compound & symmetry & case & theory & theoretical widest DOS gap near the Fermi level E$_F$ [eV] & theoretical ε(lowest unoccupied) − ε(highest occupied) [eV] \\
\hline
AlB$_4$N$_5$ & I$\bar{4}$ & neutral $\mathrm{Al_{B}}$ defect, 30-atom supercell & DD-RSH-CAM & 5.938 & 5.938 \\